First-principles data

At the HSE06 ΔSCF on r²SCAN geometries level, a Ga atom (with a share of the trapped electrons; neighbours O at 1.88 and 1.89 Å; nearest metal Ga at 2.59 Å; 4.17 Å from the defect) at interstitial H (charge -1; as a hydroxyl; nearest metals Ga at 2.2 Å, Ga at 2.2 Å, Zn at 2.4 Å, Ga at 2.9 Å and Ga at 3.1 Å) in amorphous Ga-Zn oxide (Ga:Zn = 2:1) (remark: not checked against measurements; a learned potential made the glass; metals trap two of the electrons; without the cell's charged background, about 0.2 eV higher per unit of positive charge) shows a Ga 2p core-level shift (CLS) from the mean Ga binding energy in the pristine film of -0.32 eV.